Simulation summary

We ran r2SCAN on the (001) surface of Ga2Al2GeO8 (C2/m) (7.6 Å film) and found that its surface energy per unit area is 1.44 J m⁻².
When the (001) monoclinic WTi surface (P21/m, monoclinic) (slab thickness = 20.5 Å) is calculated with PET-MAD-S 1.6 (machine-learned potential), the surface energy per unit area is 2.71 J m⁻².
When the (010) orthorhombic SnCa surface (Cmcm, orthorhombic) (slab thickness = 22.9 Å) is calculated with MACE-MPA-0 (machine-learned potential), the surface energy per unit area is 0.44 J m⁻².
We ran Buckingham (force field) on the (001) orthorhombic TiO2 surface (Pnma, orthorhombic) (slab thickness = 9.1 Å) and found that its surface energy per unit area is 0.74 J m⁻². Measurements on TiO2 (rutile, P42/mnm) find a mean surface energy of 2.2 J/m² (calorimetry).
We ran LDA on the (001) MnP-type CoAs surface (slab thickness = 5.9 Å) (remark: doubtful: it includes the strain energy of another functional's geometry) and found that its surface energy per unit area is 1.53 J m⁻².
We ran PBEsol on the (001) surface of eta-AuSn4 (Ccce) (6.5 Å film) and found that its surface energy per unit area is 0.59 J m⁻².
When the (11-20) rhombohedral Hf4C3N surface (R-3m, rhombohedral) (slab thickness = 4.9 Å) is calculated with PBEsol, the surface energy per unit area is 3.89 J m⁻².
We ran PET-OMat-S (machine-learned potential) on the (11-20) trigonal Ge3Si3C2 surface (P3m1, trigonal) (slab thickness = 6.7 Å) and found that its surface energy per unit area is 0.45 J m⁻².
When the (100) tetragonal SnNi2Sc2 surface (P4/mbm, tetragonal) (slab thickness = 10.5 Å) is calculated with PET-OMat-S (machine-learned potential), the surface energy per unit area is 1.32 J m⁻².
When the (001) arsenopyrite FeAsS surface (slab thickness = 5.2 Å) is calculated with PET-MAD-S 1.6 (machine-learned potential), the surface energy per unit area is 1.07 J m⁻².
We ran SevenNet-0 (machine-learned potential) on the (11-20) rhombohedral ZnCd3MgTe5 surface (R3m, rhombohedral) (slab thickness = 9.0 Å) and found that its surface energy per unit area is 0.18 J m⁻².
We ran PBEsol+U on the (100) surface of TiSnO4 (I-4m2) (5.8 Å film) (remark: doubtful: it includes the strain energy of another functional's geometry) and found that its surface energy per unit area is 0.87 J m⁻².
When the (11-20) rhombohedral HgCdSSe surface (R3m, rhombohedral) (slab thickness = 4.2 Å) is calculated with PET-OMat-S (machine-learned potential), the surface energy per unit area is 0.17 J m⁻².
We ran PET-OMat-S (machine-learned potential) on the (110) chalcopyrite CdGeAs2 surface (I-42d, tetragonal) (slab thickness = 4.2 Å) and found that its surface energy per unit area is 0.39 J m⁻².
When the (010) orthorhombic Ta2O5 surface (Cmmm, orthorhombic) (slab thickness = 6.5 Å) is calculated with PW91 (remark: doubtful: it includes the strain energy of another functional's geometry), the surface energy per unit area is 0.57 J m⁻².
When the (11-20) rhombohedral CaCN2 surface (R-3m, rhombohedral) (slab thickness = 5.6 Å) is calculated with r2SCAN, the surface energy per unit area is 0.78 J m⁻².
We ran SevenNet-0 (machine-learned potential) on the (11-20) trigonal AlGaInAs3 surface (P3m1, trigonal) (slab thickness = 8.2 Å) and found that its surface energy per unit area is 0.46 J m⁻².
We ran SevenNet-l3i5 (machine-learned potential) on the (010) surface of TaNbB2 (Amm2) (4.9 Å film) and found that its surface energy per unit area is 3.68 J m⁻².
We ran SevenNet-0 (machine-learned potential) on the (110) surface of WGeSi (I4mm) (13.8 Å film) and found that its surface energy per unit area is 0.94 J m⁻².
We ran PET-OMat-S (machine-learned potential) on the (0001) hexagonal BiLi3 surface (P63/mmc, hexagonal) (slab thickness = 8.5 Å) and found that its surface energy per unit area is 0.30 J m⁻².
When the (11-20) hexagonal Ni2SbAs surface (P-6m2, hexagonal) (slab thickness = 7.5 Å) is calculated with MACE-MPA-0 (machine-learned potential), the surface energy per unit area is 0.87 J m⁻².
When the (010) orthorhombic MnVBe surface (Ama2, orthorhombic) (slab thickness = 3.9 Å) is calculated with PBEsol (remark: doubtful), the surface energy per unit area is 3.19 J m⁻².
We ran PBE on the (010) orthorhombic NbTiGe2 surface (Cmmm, orthorhombic) (slab thickness = 9.4 Å) (remark: doubtful: it includes the strain energy of another functional's geometry) and found that its surface energy per unit area is 1.00 J m⁻².
We ran PBEsol on the (001) orthorhombic Pd3B surface (Pnma, orthorhombic) (slab thickness = 12.1 Å) and found that its surface energy per unit area is 1.67 J m⁻².
We ran PBEsol on the (100) surface of Pd2GeSi (Pmn21) (7.0 Å film) (remark: doubtful: it includes the strain energy of another functional's geometry) and found that its surface energy per unit area is 1.37 J m⁻².
We ran MACE-MPA-0 (machine-learned potential) on the (010) monoclinic KHS surface (P21/m, monoclinic) (slab thickness = 7.3 Å) and found that its surface energy per unit area is 0.23 J m⁻².
When the (010) surface of Pb2TiSnO6 (Amm2) (12.0 Å film) is calculated with PBE, the surface energy per unit area is 0.53 J m⁻².
We ran PET-MAD-S 1.6 (machine-learned potential) on the (100) tetragonal MoGeSi surface (I4mm, tetragonal) (slab thickness = 4.9 Å) and found that its surface energy per unit area is 2.29 J m⁻².
We ran PET-OMAD-S (machine-learned potential) on the (010) monoclinic Al2Ga2InAs5 surface (Cm, monoclinic) (slab thickness = 8.2 Å) and found that its surface energy per unit area is 0.65 J m⁻².
When the (11-20) surface of Ga2AlAs3 (P3m1) (6.0 Å film) is calculated with LDA (remark: doubtful: it includes the strain energy of another functional's geometry), the surface energy per unit area is 0.89 J m⁻².
When the (100) orthorhombic Rb4PCl surface (Pmn21, orthorhombic) (slab thickness = 5.3 Å) is calculated with PET-OMat-S (machine-learned potential), the surface energy per unit area is 0.07 J m⁻².
When the (100) orthorhombic NiFeB2 surface (Pmn21, orthorhombic) (slab thickness = 7.7 Å) is calculated with PBEsol (remark: doubtful), the surface energy per unit area is 3.39 J m⁻².